Simulation summary

[r2SCAN, for the best-conducting or the mean polarisation] Zr₄AlGe (I422) (remark: above a zero of ε1 at 1.47 eV that is too damped to count): energy of the lowest plasmon for the best-conducting or the mean polarisation = 16.69 eV
[r2SCAN, for the best-conducting or the mean polarisation] Hf₃AlC₄ (Pm3̄m) (remark: above a zero of ε1 at 2.11 eV that is too damped to count): energy of the lowest plasmon for the best-conducting or the mean polarisation = 20.18 eV
[r2SCAN, for the best-conducting or the mean polarisation] ZrFe₃Si₂ (Pmmn), wavelength: 633, thickness: 10 (remark: above a zero of ε1 at 0.90 eV that is too damped to count): energy of the lowest plasmon for the best-conducting or the mean polarisation = 19.30 eV
[r2SCAN, for the best-conducting or the mean polarisation] Nb₄AlC₃ MAX phase (remark: above a zero of ε1 at 0.87 eV that is too damped to count): energy of the lowest plasmon for the best-conducting or the mean polarisation = 22.31 eV
[r2SCAN, for the best-conducting or the mean polarisation] Cu₄BiP₁₀ (R3m) (remark: above a zero of ε1 at 0.57 eV that is too damped to count): energy of the lowest plasmon for the best-conducting or the mean polarisation = 18.38 eV
[r2SCAN, for the best-conducting or the mean polarisation] HgPb7 (Fm-3m): energy of the lowest plasmon for the best-conducting or the mean polarisation = 12.35 eV
[PBEsol, for the best-conducting or the mean polarisation] YScZn (P4/nmm), wavelength: 633, thickness: 10 (remark: above a zero of ε1 at 0.35 eV that is too damped to count): energy of the lowest plasmon for the best-conducting or the mean polarisation = 12.42 eV
[r2SCAN, for the best-conducting or the mean polarisation] La₃In₇ (Cmmm): energy of the lowest plasmon for the best-conducting or the mean polarisation = 11.75 eV
[r2SCAN, for the best-conducting or the mean polarisation] Mg₉Ag₁₁In₄ (Cmmm): energy of the lowest plasmon for the best-conducting or the mean polarisation = 9.02 eV
[r2SCAN, for the best-conducting or the mean polarisation] ScMn₂Al₅ (I4/mmm) (remark: above a zero of ε1 at 0.61 eV that is too damped to count): energy of the lowest plasmon for the best-conducting or the mean polarisation = 16.43 eV
[r2SCAN, for the best-conducting or the mean polarisation] TiNb₅C₅ (C2/m) (remark: above a zero of ε1 at 0.93 eV that is too damped to count): energy of the lowest plasmon for the best-conducting or the mean polarisation = 22.80 eV
[r2SCAN, for the best-conducting or the mean polarisation] TaGe (P2₁3) (remark: above a zero of ε1 at 0.99 eV that is too damped to count): energy of the lowest plasmon for the best-conducting or the mean polarisation = 20.09 eV
[r2SCAN, for the best-conducting or the mean polarisation] ScPdSi (Pnma) (remark: above a zero of ε1 at 1.12 eV that is too damped to count): energy of the lowest plasmon for the best-conducting or the mean polarisation = 16.70 eV
[r2SCAN, for the best-conducting or the mean polarisation] Sc4BSe3 (R-3m) (remark: above a zero of ε1 at 1.46 eV that is too damped to count): energy of the lowest plasmon for the best-conducting or the mean polarisation = 10.88 eV
[r2SCAN, for the best-conducting or the mean polarisation] Zr₃NbC₄ (Cmmm) (remark: above a zero of ε1 at 1.25 eV that is too damped to count): energy of the lowest plasmon for the best-conducting or the mean polarisation = 16.53 eV
[r2SCAN, for the best-conducting or the mean polarisation] Y₂BiO₂ (I4/mmm): energy of the lowest plasmon for the best-conducting or the mean polarisation = 2.31 eV